FeMn2Pd2Ni3 [P2/m]
functional: r2SCAN meta-GGA
remark: not the ground state
mean distance from Mn to its 12 nearest neighbours: 2.647 Å

Pd6MnCoPt2Ni14 [Fmm2]
functional: DFT (PBEsol)
mean distance from Mn to its 12 nearest neighbours: 2.594 Å